amorphous In-Ga-Zn oxide (In:Ga:Zn = 3:1:1), O atom (bonded to 2 In and 1 Ga; 3.08 Å from the defect) at an O vacancy holding two H (charge +2; as one H on metal and a hydroxyl; the missing O was bonded to 2 In and 2 Zn; nearest metals In at 2.0 Å, Zn at 2.2 Å, In at 2.4 Å, Zn at 2.7 Å and Zn at 3.1 Å) by r2SCAN meta-GGA (remark: such values missed their lab check; a learned potential made the glass) → electric quadrupole coupling constant C_Q of the O-17 nucleus 4.56 MHz, η$_Q$ 0.23
gas-phase reaction TaCl$_2$I⁻ → TaCl$_2$ + I⁻ by ωB97M-V//ωB97X-D3(BJ) (remark: not checked against measurements; a ground state's spin is unsure) → E$_{diss}$ at 0 K 1.98 eV
+2 charged peroxide defect (self-trapped holes) in amorphous InGaZnO$_4$ with a low density of 5.53 g cm⁻³, localized within a few Å of an O site at the valence band maximum, originally coordinated by one Ga (1.84 Å) and two Zn (1.87, 1.91 Å) by r2SCAN meta-GGA (remark: a learned potential made the glass; not checked against measurements, and a related check on crystals missed; a single hole may be bound too weakly; one site in one model; the holes would rather be in the valence band) → effective correlation energy U -0.01 eV
quartz (SiO$_2$) in P3$_2$21, nearest-neighbor F$_\text{O}$–P$_\text{Si}$ pair, charge -1, spin 1/2, about C1 symmetry, nucleus: O with 1 Si at 1.60 Å and 1 P at 1.74 Å, 1.74 Å from the atom with the most spin by PBEsol on HSE06 geometries (remark: this charge is never the stable one) → a$_{iso}$(¹⁷O) -127 MHz, ¹⁷O dipolar hyperfine coupling T (A∥ = a$_{iso}$ + 2T) -17.4 MHz, C$_Q$(¹⁷O) -5.76 MHz, atomic spin population (Voronoi partitioning) 0.119 electrons
TiN in Fm-3m, O at a vacancy trap on the N sublattice, O coordinated by 6 Ti, vacancy formation energy included, O from H$_2$O releasing H$_2$, removed N referenced to elemental N by r2SCAN meta-GGA (remark: not checked against measurements) → solution energy without ZPE correction 0.87 eV, E$_{sol}$ (with ZPE) 0.64 eV
the reaction CH3CH2OH* → CH3CH2O* + H* on Ru(0001) precovered with 1.9 (Cp) per nm², 1.59 nm² cell by rev-vdW-DF2 (remark: this method missed its lab check on clean surfaces' barriers; any barrier to entering the layer is left out) → E$_{TS}$ relative to the gas-phase reactant -0.16 eV
monoclinic ZrO$_2$ in P2$_1$/c, point defect Ti$_\text{Zr}$, charge +1, spin 1/2, about C1 symmetry, nucleus: Ti with 7 O at 1.86 to 2.29 Å, part of the defect, 2.07 Å from the atom with the most spin by DD-PBE0 on HSE06 geometries (remark: a lower, rearranged state exists) → atomic spin population (Voronoi partitioning) -0.033 electrons
P42/nmc-phase HfO$_2$ whose cation sites are 12.5% Cr and whose O sites are 3.12% vacant, the vacancies compensating the dopant, stress-free, Hf$_{28}$Cr$_4$O$_{62}$ SQS supercell, one configuration by r2SCAN+rVV10 (remark: the tetragonal cell is distorted, and is tetragonal only on average) → Bader charge of Cr (average) 1.86 e, Bader charge of Hf (average) 2.72 e, Bader charge of O (average) -1.35 e
Si(100)-2×1 saturated with one NH$_2$ and one H per dimer (NH$_2$ groups aligned on one side of the row), band of the Si-N stretch of NH2 bonded to Si (mixed with the motion of the slab's own bonds; 3 modes per cell) at the reacting site before the step N-H* + MoO2Cl2 → N-MoO2Cl* + HCl, 1.2 nm² supercell by rev-vdW-DF2 → mean bond distance of the stretching bonds 1.758 Å
thermal ALD of Ni2Si on Ni-terminated δ-Ni2Si(100) (axes b < a < c) from Ni(tmeda)Cl2, then SiHCl3, then H2, doses: 10 Pa for 2 s then 100 Pa for 10 s then 100 Pa for 10 s, with 5 s purges, tmeda: tetramethylethylenediamine by a mean-field microkinetic model on r2SCAN+rVV10//rev-vdW-DF2 (worse than guessing on published processes) (remark: this model missed its lab check; growth from the precursor alone may be false; the model has no sink for the precursor's carbon, so any that stays limits growth; some by-products' volatility is assumed; the precursor may be bound too weakly, as this method favours another spin; self-limited growth; the amount may depend on the film's assumed reach) → net areal density of Ni atoms added per cycle at 200 °C 8.7 atoms/nm², net areal density of Si atoms added per cycle at 200 °C 5.7 atoms/nm²
W(110)-(2×1)-O (0.5 ML, threefold hollow sites), reaction HfCp(NMe2)3 → Hf(C5H5)(NMe2)2* + NMe2* (HfCp(NMe2)3 = (cyclopentadienyl)tris(dimethylamido)hafnium), 1.13 nm² surface unit cell by rev-vdW-DF2//r2SCAN+rVV10 (remark: not checked against measurements) → reaction energy with the products still adsorbed, referenced to the separated reactants -2.01 eV
cyclo[CH(SiCl3)CHCHCHCH] adsorbed on Si-terminated ZrSi2(021) (axes c < a < b) by rev-vdW-DF2 (remark: this method missed its lab check on binding energies) → harmonic-oscillator adsorption free energy at 10 Pa, 200 °C 0.01 eV, harmonic-oscillator adsorption free energy at 10 Pa, 300 °C 0.31 eV, harmonic-oscillator adsorption free energy at 10 Pa, 400 °C 0.62 eV
HfSi in Pnma, randomly distributed Hf_Si substitutional defects, 6.2 defects per 100 lattice sites, i.e. 12% of the Si sublattice by GGA-PBEsol → mass density 10.7 g/cm³, volume change relative to the perfect crystal with the same number of lattice sites (uncertainty at least 0.5 percentage points) 4.6 %
ZrO$_2$ (Pca2₁) doped with Si at 6.25% of the cation sublattice, (001) film with ε$_{xx}$ = ε$_{yy}$ = -2% in the film plane, one Zr$_{30}$Si$_2$O$_{64}$ SQS supercell, all polar units switched together via the tetragonal phase by r2SCAN+rVV10 (remark: this method missed its lab check; the path passes a structure below both polar states; real films switch at far lower fields) → intrinsic switching field from the maximum slope of the energy path, forward 17.1 MV/cm, intrinsic E$_c$ from the steepest slope of the path (backward) 17.1 MV/cm
CoSi2 in Fm-3m, Ru on Si's site by optB86b-vdW on r2SCAN geometries (remark: not checked against measurements) → solution energy of Ru relative to bulk Ru and bulk Si 0.80 eV
aqueous [Cu(C2H3O2)2(H2O)3], square pyramidal, doublet, ligand bound by 2 carboxyl O; ligand, in any protonation state: acetate by B3LYP-D4/C-PCM with no outer waters → d(Cu–O_carboxyl) 1.968 Å, distance from Cu to the nearest coordinated water oxygen 2.020 Å, maximum Cu–O(water) bond length 2.312 Å
polar Pca2₁ phase of Hf$_{0.5}$Zr$_{0.5}$O$_2$ with 3.12 cat.% Mg and compensating vacancies on 1.56% of O sites, (111) thin film, +3% epitaxial strain, one Zr$_{16}$Hf$_{15}$MgO$_{63}$ SQS supercell, lowest unconstrained path found for ferroelectric switching of 32 f.u. by HSE06 on r2SCAN+rVV10 geometries (remark: not checked against measurements) → switching barrier E$_b$ 28.6 meV per formula unit
(100)-(2×1) Si$_{0.5}$Ge$_{0.5}$ with one H on each dimer atom, etch step (*Ge)2(*SiH)GeF + HF(g) + H2O(g) → (*Ge)2GeF2 + *SiH2 + H2O(g) (HF breaking the Ge-Si dimer bond, with H2O as the proton's relay), surface unit cell of 1.22 nm² by transition-state theory on r2SCAN+rVV10 (remark: this method missed its lab check on barriers; one random arrangement of the alloy) → log10 of the unimolecular rate constant in s⁻¹ at 25 °C, adsorbed state to transition state -11.7, log10 of the unimolecular rate constant in s⁻¹ at 250 °C, adsorbed state to transition state -1.7, log10 of the unimolecular rate constant in s⁻¹ at 600 °C, adsorbed state to transition state 3.7
gas-phase protolysis Pt(CH3)3Cp + HCOOH → Pt(HCOO)(CH3)2Cp + CH4 by transition-state theory with Eckart tunneling on ωB97M-V//ωB97X-D3(BJ) (remark: this method missed its lab check on rates) → log10 per-collision reaction probability (HPL, 100 °C) -23.8, log10 per-collision reaction probability (HPL, 200 °C) -20.3, log10 per-collision reaction probability (HPL, 300 °C) -17.9, log10 per-collision reaction probability (HPL, 400 °C) -16.1
monoclinic (P21/c) Hf$_{0.5}$Zr$_{0.5}$O$_2$ with Gd on 6.25% and Ti on 3.12% of cation sites and compensating vacancies on 1.56% of O sites, stress-free, Zr$_{15}$Hf$_{14}$Gd$_2$TiO$_{63}$ SQS supercell, one configuration by r2SCAN+rVV10 (remark: not checked against measurements) → energy referenced to the polar Pca21 structure -31.4 meV per formula unit
gas-phase ion-pair formation e⁻ + V(OMe)3 → V(OMe)2⁺ + OCH3⁻ + e⁻ by r2SCAN-D4//ωB97X-D3(BJ) (remark: not checked against measurements) → thermochemical onset at 0 K 9.19 eV
m-HfO$_2$, point defect Ta$_\text{i}$, N↑ − N↓ equivalent to 1 μB at q = -2 and 0 μB at q = -3 by HISS (remark: one charge is never the lowest (negative U)) → mass-weighted atomic displacement between the relaxed -2 and -3 charge states 5.94 amu^½ Å, max. atomic displacement, -2/-3 0.36 Å
tetragonal PbTiO$_3$ in P4mm, point defect Sb$_\text{Pb}$, under the most favourable growth conditions for the dopant, Δμ_Sb = 0 eV and Δμ_Pb = -0.34 eV relative to the elemental phases by r2SCAN with HSE06 band edges (remark: not checked against measurements) → formation energy in the +3 charge state with the Fermi level at the valence band maximum -1.78 eV, formation energy in the +1 charge state with the Fermi level at the valence band maximum -1.57 eV, formation energy in the 0 charge state with the Fermi level at the valence band maximum 1.31 eV, formation energy for E$_F$ in the middle of the band gap -0.05 eV
gas-phase ligand exchange WH2Cp2 + SiH2Cl2 → WHCp2Cl + SiH3Cl by transition-state theory with Eckart tunneling on PBE0-D3(BJ)//ωB97X-D3(BJ) (remark: not checked against measurements) → common logarithm of the high-pressure limiting rate coefficient in cm³ molecule⁻¹ s⁻¹ at 100 °C -33.5, common logarithm of the high-pressure limiting rate coefficient in cm³ molecule⁻¹ s⁻¹ at 200 °C -29.5, common logarithm of the high-pressure limiting rate coefficient in cm³ molecule⁻¹ s⁻¹ at 300 °C -26.8, common logarithm of the high-pressure limiting rate coefficient in cm³ molecule⁻¹ s⁻¹ at 400 °C -25.0
the reaction cyclo[C(CH2CH3)(SiH3)CHCHCHCH]* → (EtCp)* + SiH3* on Si-terminated IrSi(011) (axes b < a < c) by optB88-vdW//rev-vdW-DF2 (remark: the same calculation in rev-vdW-DF2 missed its lab check; a much lower path may exist; it probably has a faster way to split; further bonds break past the saddle) → E$_a$ from the adsorbed reactant 1.29 eV, E$_{TS}$ relative to the gas-phase reactant -0.38 eV
isolated neutral H–Sc atom pair, lowest state identified, atoms colliding head-on, vs. initial relative kinetic energy by scalar-relativistic Hartree-Fock (remark: not checked against measurements) → minimum interatomic separation R$_{min}$ in a collision at 1 eV 1.289 Å, minimum interatomic separation R$_{min}$ in a collision at 3 eV 1.149 Å, minimum interatomic separation R$_{min}$ in a collision at 10 eV 0.904 Å, minimum interatomic separation R$_{min}$ in a collision at 30 eV 0.660 Å, minimum interatomic separation R$_{min}$ in a collision at 100 eV 0.4423 Å, minimum interatomic separation R$_{min}$ in a collision at 300 eV 0.2766 Å
reaction Ru(Me-amd)* → Ru(CH3NC(CH3)NCH2)* + H* on Al-terminated RuAl(100), Me-amd: N,N'-dimethylacetamidinate by optB88-vdW//rev-vdW-DF2 (remark: this method puts whole depositions too far uphill) → energy of reaction with all species adsorbed separately -0.56 eV
a single Co adatom on Co(0001) with a quarter monolayer of S by RPBE (remark: the added element's arrangement is assumed) → nearest-neighbor S distance at the lowest-energy site 2.29 Å, h$_{ad}$ at the global-minimum site (zero at the clean surface's outermost atom) 0.17 Å, QTAIM (Bader) charge at the minimum-energy site 0.44 e, adatom local spin magnetic moment, magnitude, by Hirshfeld analysis at the energetically most favourable site 1.87 Bohr magnetons
bare AlN(10-10) surface, surface Al atom (bonded to 3 N, and to O of the adsorbate; level with the adsorbate-free surface's top heavy atom) beside intact adsorbed MoO2Cl2, adsorbed at an areal density of 1.08/nm² by PBEsol ΔSCF on r2SCAN+rVV10 geometries (remark: its lab check passed, but had no case like this; partly dissociated, with a bond stretched by over 18%; at best metastable, as a reacted form is lower) → Al 2p3/2 relative binding energy (substrate line set to zero) 0.30 eV
WSi$_2$(310), C11b structure, unreconstructed, vicinal to (110) by RPBE on rescaled PBEsol geometries (remark: not checked against measurements) → vacuum work function 4.54 eV
an isolated pair of neutral As and Sn atoms, lowest electronic state found, spin-unrestricted by scalar-relativistic LDA (remark: unlike r2SCAN's) → net number of unpaired spins at a separation of 0.4 Å 3, net number of unpaired spins at a separation of 0.5 Å 1, net number of unpaired spins at a separation of 0.6 Å 1
aqueous-phase F⁻ attack that cleaves the Si–N bond of the SiN_x model cluster Si(NH$_2$)$_3$-NH$_2$, 3 additional explicit H₂O, etchant at 1 mol L⁻¹, associative reaction path by LC-ωPBE-D3(BJ)/SMD//B3LYP-D4 (remark: this method missed its lab check) → free energy of the pre-reaction complex with respect to the isolated reactants at 25 °C 28.0 kJ/mol, Gibbs free energy change at 25 °C from the separated reactants to transition state 1 (Si-F bond-forming step) 80.7 kJ/mol, ΔG of the first intermediate (adduct) vs. separated reactants at 25 °C 62.5 kJ/mol, Gibbs energy ΔG of transition state 2 (transfer of hydrogen) relative to the infinitely separated reactants at 25 °C 61.4 kJ/mol, Gibbs free energy of the second intermediate (adduct) relative to the separated reactants at 25 °C 42.1 kJ/mol, relative Gibbs energy of TS3 (Si-N scission, 25 °C, separated reactants = 0) 70.2 kJ/mol